compound	symmetry	case	functional	remark	vacancy trapping energy of interstitial oxygen neglecting zero-point energy (positive when trapping is favorable) [eV]	zero-point-corrected vacancy binding energy E_bind of interstitial O (ZPE from r2SCAN, positive when binding is favorable) [eV]
NiSi2	Fm-3m	O trapped at a vacancy of Si, O next to 1 Si and 2 Ni	RPBE on rescaled r2SCAN geometries	not checked against measurements	0.44	0.47